DFT results

r2SCAN meta-GGA gives GdYH2O2 (#129) a volume of 12.8 Å³/atom.
r2SCAN meta-GGA predicts that nickel aluminum silicide (NiAlSi) (#216) has a width of the clear window above the lowest plasmon of 0.00 eV, a width of the hyperbolic range of photon energy of 0.00 eV, a chroma C* of 23, a lightness L* of 54, a redness a* of 9 and a yellowness b* of -21.
r2SCAN0 predicts that La2W3O12 (Pbcn) has a formation energy of -2.79 eV/atom. Measurements on La2W3O12 (C2/c) find a formation enthalpy of -4540 kJ/mol.
r2SCAN meta-GGA predicts that calcium telluride (CaTe2) (#58) has a calculated band gap of 1.50 eV.